First-principles data

Compound	Symmetry	Method	Result
Cu3 F10 Fr4	C2/m, No. 12	DFT-r2SCAN	mean Bader charge on francium atoms 0.94 e; mean Bader charge on copper atoms 1.37 e; mean Bader charge on fluorine atoms -0.79 e
Sc4Rh2In5	P2/m	DFT-r2SCAN	mean Bader charge on scandium atoms 1.50 e; mean Bader charge on rhodium atoms -1.62 e; mean Bader charge on indium atoms -0.55 e
K3Mo4O13F·3H2O	P-1	DFT-r2SCAN	mean Bader charge on potassium atoms 0.90 e; mean Bader charge on molybdenum atoms 2.80 e; mean Bader charge on oxygen atoms -1.05 e; mean Bader charge on hydrogen atoms 0.61 e; mean Bader charge on fluorine atoms -0.69 e
Li4Ge	P213	DFT-r2SCAN	mean Bader charge on lithium atoms 0.84 e; mean Bader charge on germanium atoms -3.37 e
In1 Ni2 Sr2	C2/c, No. 15	DFT-r2SCAN	mean Bader charge on strontium atoms 1.24 e; mean Bader charge on nickel atoms -0.91 e; mean Bader charge on indium atoms -0.66 e
Ge2 Ni1 Sm1	Cmcm, No. 63	DFT-r2SCAN	mean Bader charge on samarium atoms 1.56 e; mean Bader charge on nickel atoms -0.52 e; mean Bader charge on germanium atoms -0.52 e
C12H16N2O4S	C2	r2SCAN+rVV10	mean Bader charge on carbon atoms 0.02 e; mean Bader charge on hydrogen atoms 0.24 e; mean Bader charge on oxygen atoms -1.43 e; mean Bader charge on nitrogen atoms -1.22 e; mean Bader charge on sulfur atoms 4.06 e
Cu2 Na1 P1 Se4	I-42m, No. 121	DFT-r2SCAN	mean Bader charge on sodium atoms 0.85 e; mean Bader charge on copper atoms 0.43 e; mean Bader charge on phosphorus atoms 0.49 e; mean Bader charge on selenium atoms -0.55 e
Cs2 Mn1 Se4 Sn1	Fddd, No. 70	r2SCAN+rVV10	mean Bader charge on cesium atoms 0.81 e; mean Bader charge on manganese atoms 1.07 e; mean Bader charge on tin atoms 1.20 e; mean Bader charge on selenium atoms -0.97 e
In1 Mg1 Sr1 Y1	P4mm, No. 99	DFT-r2SCAN	mean Bader charge on strontium atoms 1.22 e; mean Bader charge on yttrium atoms 1.23 e; mean Bader charge on magnesium atoms -0.69 e; mean Bader charge on indium atoms -1.76 e
Li2BiPuS4	P2/m	DFT-r2SCAN	mean Bader charge on lithium atoms 0.91 e; mean Bader charge on bismuth atoms 1.37 e; mean Bader charge on plutonium atoms 1.81 e; mean Bader charge on sulfur atoms -1.25 e
B2 Ca3 S6	C2/c, No. 15	DFT-r2SCAN	mean Bader charge on calcium atoms 1.55 e; mean Bader charge on boron atoms 1.75 e; mean Bader charge on sulfur atoms -1.36 e
Ag1 Ge1 La2 Se5	Cmc2_1, No. 36	r2SCAN+rVV10	mean Bader charge on silver atoms 0.34 e; mean Bader charge on lanthanum atoms 1.85 e; mean Bader charge on germanium atoms 0.83 e; mean Bader charge on selenium atoms -0.98 e
Nb4FeGe	P4/mcc	DFT-r2SCAN	mean Bader charge on niobium atoms 0.59 e; mean Bader charge on iron atoms -1.18 e; mean Bader charge on germanium atoms -1.18 e
Cu1 In1 La2 Se5	Pnma, No. 62	DFT-r2SCAN	mean Bader charge on lanthanum atoms 1.84 e; mean Bader charge on copper atoms 0.36 e; mean Bader charge on indium atoms 1.23 e; mean Bader charge on selenium atoms -1.05 e
Au1 Bi4 Rh1	C2/c, No. 15	r2SCAN+rVV10	mean Bader charge on rhodium atoms -0.63 e; mean Bader charge on gold atoms -0.66 e; mean Bader charge on bismuth atoms 0.32 e
Tl6TeO6	R-3	DFT-r2SCAN	mean Bader charge on thallium atoms 0.67 e; mean Bader charge on tellurium atoms 3.33 e; mean Bader charge on oxygen atoms -1.23 e
Ga1 La1 Pd2 Si1	P4/nmm, No. 129	DFT-r2SCAN	mean Bader charge on lanthanum atoms 1.61 e; mean Bader charge on palladium atoms -0.96 e; mean Bader charge on gallium atoms 0.12 e; mean Bader charge on silicon atoms 0.19 e
Pt1 Si2 Sr1	Cmcm, No. 63	DFT-r2SCAN	mean Bader charge on strontium atoms 1.38 e; mean Bader charge on platinum atoms -1.82 e; mean Bader charge on silicon atoms 0.22 e
Bi1 In4 Se8 Sn1	R3m, No. 160	r2SCAN+rVV10	mean Bader charge on bismuth atoms 1.19 e; mean Bader charge on indium atoms 1.14 e; mean Bader charge on tin atoms 0.91 e; mean Bader charge on selenium atoms -0.83 e
LaSeS	P4/nmm	DFT-r2SCAN	mean Bader charge on lanthanum atoms 1.89 e; mean Bader charge on selenium atoms -0.60 e; mean Bader charge on sulfur atoms -1.29 e
AlPSe	C2/m	r2SCAN+rVV10	mean Bader charge on aluminum atoms 2.19 e; mean Bader charge on phosphorus atoms -0.69 e; mean Bader charge on selenium atoms -1.50 e
Ag3 Bi1 S6 Sb2	P-1, No. 2	DFT-r2SCAN	mean Bader charge on silver atoms 0.46 e; mean Bader charge on bismuth atoms 1.34 e; mean Bader charge on antimony atoms 1.22 e; mean Bader charge on sulfur atoms -0.86 e
C12H11CdN9O3	C2, No. 5	r2SCAN+rVV10	mean Bader charge on cadmium atoms 1.40 e; mean Bader charge on carbon atoms 0.88 e; mean Bader charge on oxygen atoms -1.22 e; mean Bader charge on nitrogen atoms -1.29 e; mean Bader charge on hydrogen atoms 0.29 e
C22H34Cu2I2O4S4	C2/m, No. 12	r2SCAN+rVV10	mean Bader charge on copper atoms 0.41 e; mean Bader charge on hydrogen atoms 0.05 e; mean Bader charge on carbon atoms 0.14 e; mean Bader charge on oxygen atoms -1.13 e; mean Bader charge on sulfur atoms -0.04 e; mean Bader charge on iodine atoms -0.51 e
C32H16F12N6O4S8Zn	P-1	r2SCAN+rVV10	mean Bader charge on zinc atoms 1.41 e; mean Bader charge on carbon atoms 0.47 e; mean Bader charge on oxygen atoms -1.21 e; mean Bader charge on nitrogen atoms -1.29 e; mean Bader charge on hydrogen atoms 0.12 e; mean Bader charge on sulfur atoms 0.27 e
B1 Hf2 In1	P6_3/mmc, No. 194	DFT-r2SCAN	mean Bader charge on hafnium atoms 1.56 e; mean Bader charge on indium atoms -0.90 e; mean Bader charge on boron atoms -2.23 e
silver(I) metaphosphate	Pnma, No. 62	DFT-r2SCAN	mean Bader charge on silver atoms 0.72 e; mean Bader charge on phosphorus atoms 3.86 e; mean Bader charge on oxygen atoms -1.52 e
Mg1 Rh2 Si1	Fm-3m, No. 225	DFT-r2SCAN	mean Bader charge on magnesium atoms 1.62 e; mean Bader charge on rhodium atoms -1.04 e; mean Bader charge on silicon atoms 0.46 e
C6H14Cl2N2O2Zn	P-1, No. 2	r2SCAN+rVV10	mean Bader charge on nitrogen atoms -0.77 e; mean Bader charge on hydrogen atoms 0.14 e; mean Bader charge on zinc atoms 1.20 e; mean Bader charge on carbon atoms 0.21 e; mean Bader charge on oxygen atoms -0.76 e; mean Bader charge on chlorine atoms -0.68 e
spinel CuTi2S4	-	DFT-r2SCAN	mean Bader charge on copper atoms 0.62 e; mean Bader charge on titanium atoms 1.80 e; mean Bader charge on sulfur atoms -1.05 e
Cu1 Mn1 S2	I-42d, No. 122	DFT-r2SCAN	mean Bader charge on copper atoms 0.63 e; mean Bader charge on manganese atoms 1.25 e; mean Bader charge on sulfur atoms -0.94 e